Computed values

Task: estimate the r2SCAN meta-GGA result for NaLiRaSnSe$_{4}$ (I$\bar{4}$).
Answer: hole conductivity effective mass (directional harmonic mean) 1.186 m₀ and ΔH$_{mix}$ relative to Li$_{2}$RaSnSe$_{4}$ (I$\bar{4}$2m) and Na$_{2}$RaSnSe$_{4}$ (I$\bar{4}$2m) -8.725 meV atom⁻¹

Task: estimate the MS0 result for Al₈GaInN₁₀ (P4/m, no. 83).
Answer: hole conductivity effective mass (directional harmonic mean) 1.623 m₀ and ΔH$_{mix}$ relative to GaAl$_{4}$N$_{5}$ (I4/m) and InAl$_{4}$N$_{5}$ (I4/m) 11.84 meV atom⁻¹

Q: What does TASK give for Al$_{2}$B$_{4}$N$_{5}$P (R3)?
A: The hole conductivity effective mass (directional harmonic mean) is 1.277 m₀.

Q: What does DFT (PBEsol) give for BaSeS (Cc) (remark: doubtful)?
A: The hole conductivity effective mass (directional harmonic mean) is 1.333 m₀.

Q: What does r2SCAN meta-GGA give for Al$_{2}$GaS$_{3}$ (C2/m)?
A: The hole conductivity effective mass (directional harmonic mean) is 1.783 m₀.

Task: estimate the r2SCAN meta-GGA result for Sr5CaHfO8 (Immm) (remark: doubtful).
Answer: hole conductivity effective mass (directional harmonic mean) 1.298 m₀

Task: estimate the optB88-vdW result for GaAlB$_{2}$P$_{4}$ (Cm).
Answer: hole conductivity effective mass (directional harmonic mean) 0.296 m₀

Task: estimate the rVV10 result for a 2D sheet of InGa$_{3}$Se$_{3}$S (Pm) (2 layers).
Answer: hole conductivity effective mass (directional harmonic mean) 1.961 m₀

Task: estimate the TM result for Ga$_{4}$AlAsSb$_{4}$ (Cm).
Answer: hole conductivity effective mass (directional harmonic mean) 0.081 m₀

Q: What does rVV10 give for Mg2SeIBr (C2/m) (remark: doubtful)?
A: The hole conductivity effective mass (directional harmonic mean) is 0.607 m₀.

Task: estimate the DFT (PBEsol) result for Sr$_{2}$TeH$_{2}$ (C2/m) (remark: doubtful: it relaxed to a cell whose proportions differ from the given one's by over 8%).
Answer: hole conductivity effective mass (directional harmonic mean) 0.595 m₀

Q: What does v2-sregTM give for IrRh3P8 (P1) (remark: doubtful)?
A: The hole conductivity effective mass (directional harmonic mean) is 0.315 m₀.

Q: What does r²SCAN+D3(BJ) give for ZrHf$_{2}$Se$_{5}$S (Cm)?
A: The hole conductivity effective mass (directional harmonic mean) is 0.591 m₀, the modulus of rigidity (Hill average) is 24.52 GPa, the isotropic Young's modulus in the Voigt–Reuss–Hill (VRH) scheme is 59.63 GPa, the ΔH$_{mix}$ relative to ZrHf$_{2}$Se$_{6}$ (P$\bar{3}$1m) and ZrHf$_{2}$S$_{6}$ (P$\bar{3}$1m) is 1.233 meV atom⁻¹ and the Poisson's ratio from the Hill-averaged bulk and shear moduli is 0.216.

Q: What does WC give for SrMgO$_{2}$ (P3$_{1}$21)?
A: The hole conductivity effective mass (directional harmonic mean) is 3.362 m₀.

Task: estimate the rVV10 result for a sheet of HfZrS2Se2 (Cm) (3 layers).
Answer: hole conductivity effective mass (directional harmonic mean) 0.224 m₀

Task: estimate the HISS result for a 2D sheet of Mg$_{2}$MnCl$_{6}$ (C2/m) (2 layers).
Answer: hole conductivity effective mass (directional harmonic mean) 1.095 m₀ and largest local spin magnetic moment μ$_{spin}$ 4.639 μ_B

Task: estimate the HSE06 hybrid DFT result for Al$_{2}$Se$_{2}$Te (I4$_{1}$md).
Answer: hole conductivity effective mass (directional harmonic mean) 1.531 m₀

Task: estimate the vdW-DF2 result for W$_{2}$SeTe$_{3}$ (P2$_{1}$/m).
Answer: hole conductivity effective mass (directional harmonic mean) 1.355 m₀

Q: What does rVV10 give for a sheet of InGaSe3 (P21/m) (3 layers)?
A: The hole conductivity effective mass (directional harmonic mean) is 0.432 m₀.

Q: What does r²SCAN+D3(BJ) give for a 2D sheet of Y$_{2}$CI$_{2}$ (P$\bar{3}$m1) (2 layers)?
A: The hole conductivity effective mass (directional harmonic mean) is 0.386 m₀.

Task: estimate the HSE06 hybrid DFT result for YInN$_{2}$ (Pmmm) (remark: doubtful).
Answer: hole conductivity effective mass (directional harmonic mean) 0.455 m₀

Task: estimate the HISS result for CaGaAsO (P6$_{3}$mc).
Answer: hole conductivity effective mass (directional harmonic mean) 0.237 m₀

Task: estimate the TM result for Fr$_{2}$NbSeBr$_{5}$ (I4mm) (remark: doubtful).
Answer: hole conductivity effective mass (directional harmonic mean) 2.078 m₀

Task: estimate the DFT (PBEsol) result for Cs2Na2Mg3CdSb4 (Cm).
Answer: hole conductivity effective mass (directional harmonic mean) 0.564 m₀ and ΔH$_{mix}$ relative to CsNaCd$_{2}$Sb$_{2}$ (P$\bar{3}$m1) and CsNaMg$_{2}$Sb$_{2}$ (P$\bar{3}$m1) 1.597 meV atom⁻¹